BeCd3S4 (I-42m, tetragonal) | HSE06 | calculated smallest valence-to-conduction band gap at the same k-point 2.699 eV
Cu2Rb2S4Ti (P42/mcm, tetragonal), point defect Sb_Ti, 1 in 4 | PBEsol (remark: doubtful) | total magnetic moment per cell 0.333 Bohr magnetons | highest spin magnetic moment among all atomic sites 0.084 Bohr magnetons
W5Ag2 (C2/m), (110) surface, 13.1 Å film | PBEsol | surface energy γ 2.88 J m⁻²
Fe2TlS2 (I4/mmm), neutral S-on-Tl antisite, 25-atom cell | r2SCAN | mean outward NN displacement Δr around the defect -0.118 Å | largest atomic shift in the host crystal 0.687 Å
CrCu2Se4 (P-42m, tetragonal), ultrathin sheet, 2 layers | HSE06 | calculated smallest valence-to-conduction band gap at the same k-point 1.128 eV
V3Ru (Cmcm), (001) surface, 6.3 Å film | WC | electronic density of states near the Fermi level (within about 0.2 eV) 1.318 states/eV per atom
CuGeZr (P4/nmm, tetragonal), point defect Pt_Cu, 1 in 8 | r2SCAN-L (remark: doubtful: it includes the strain energy of another functional's geometry) | substitution energy -0.78 eV
(110)-oriented InPdPtY surface (F-43m, cubic), 9.5 Å film | HSE06 (remark: doubtful: it includes the strain energy of another functional's geometry) | surface energy γ 1.03 J m⁻²
(110)-oriented LaPt surface (Fm-3m, cubic), 12.6 Å film | PBEsol | surface energy γ 1.11 J m⁻²
GeSi9Sn2 (P1, triclinic) | SG4 | calculated ε(lowest unoccupied) − ε(highest occupied) 0.087 eV
KNaPdS2 (Cmc21, orthorhombic) | HSE06 | unit cell dimension a 3.600 Å | lattice constant b 11.17 Å | lattice parameter c 11.19 Å | crystallographic density D_x 3.433 g/cm3 | average nearest-neighbour interatomic distance 2.628 Å | smallest interatomic separation 2.363 Å
BaO2Tl2 (R-3m, rhombohedral) | r2SCAN+D3(BJ) | unit cell dimension a 3.756 Å | lattice parameter c 27.50 Å | crystallographic density D_x 8.568 g/cm3 | average nearest-neighbour interatomic distance 2.631 Å | mean interatomic distance between barium and its 6 nearest neighbouring atoms 2.676 Å